ωB97M-V/SMD//B3LYP-D4 run on aqueous-phase scission of the silicon–nitrogen bond in Si(CH₃)(OH)₂-NHSiH₃ (a molecular model for SiCN) by the H₂PO₄⁻ ion, 3 additional explicit H₂O, etchant at 1 mol L⁻¹, associative reaction path (remark: this method missed its lab check) finished: relative electronic energy of the pre-reactive complex (separated reactants set to zero) = -57.0 kJ mol⁻¹, ΔE‡_el (separated reactants → TS1, Si-O bond formation) = -14.1 kJ mol⁻¹, electronic energy change on forming the intermediate adduct from the isolated reactants = -58.7 kJ mol⁻¹, second-step (Si–N bond scission) transition-state electronic energy relative to the reactants at infinite separation = -56.2 kJ mol⁻¹, E_elec(PC) rel. to isolated reactants = -83.8 kJ mol⁻¹
ωB97M-V/SMD//B3LYP-D4 run on Si–H bond-breaking reaction of the model silicon cluster Si(SiH₃)₃-H with HF₂⁻ in water, etchant 1 mol dm⁻³, 1 additional explicit solvent water, associative mechanism (remark: this method missed its lab check; with so few waters the separated reactants lie too high, so the etchant seems too reactive) finished: relative electronic energy of the pre-reactive complex (separated reactants set to zero) = -18.9 kJ mol⁻¹, ΔE‡_el (separated reactants → TS1, Si-F bond formation) = 14.1 kJ mol⁻¹, electronic energy change on forming the intermediate adduct from the isolated reactants = 9.2 kJ mol⁻¹, E_elec(PC) rel. to isolated reactants = -71.0 kJ mol⁻¹
ωB97M-V/SMD//B3LYP-D4 run on rupture of the Si-N bond of Si(NH₂)F₂-NHSiH₃ (cluster model of silicon nitride) in aqueous solution by the anion HO₂⁻ with its O-O bond kept, 3 additional explicit H₂O, etchant at 1 mol L⁻¹, associative reaction path (remark: this method missed its lab check) finished: relative electronic energy of the pre-reactive complex (separated reactants set to zero) = -37.8 kJ mol⁻¹, ΔE‡_el (separated reactants → TS1, Si-O bond formation) = -24.5 kJ mol⁻¹, ΔE_elec of the first intermediate (adduct) vs. separated reactants = -99.3 kJ mol⁻¹, second-step (H transfer) transition-state electronic energy relative to the reactants at infinite separation = -66.2 kJ mol⁻¹, electronic energy of the second intermediate (adduct) relative to the isolated reactants = -86.1 kJ mol⁻¹, electronic energy of the third transition state relative to the separated reactants (Si-O forms and 2 H transfers) = -52.9 kJ/mol
ωB97M-V/SMD//B3LYP-D4 run on HF/H₃O⁺ etching step that cleaves the Si-H bond of Si(OH)₃-H in aqueous solution, explicit solvation by 3 extra waters, 1 molar etchant in preassociated form, associative channel (remark: this method missed its lab check) finished: relative electronic energy of the pre-reactive complex (separated reactants set to zero) = -43.0 kJ mol⁻¹, relative electronic energy of TS1 (Si–F formation and H transfer, separated reactants set to zero) = -11.7 kJ mol⁻¹, electronic energy change on forming the intermediate adduct from the isolated reactants = -28.2 kJ mol⁻¹, electronic energy of the second transition state (Si–H bond breaking with hydrogen transfer) with respect to the isolated reactants = 5.4 kJ mol⁻¹, E_elec(PC) rel. to isolated reactants = -128.2 kJ mol⁻¹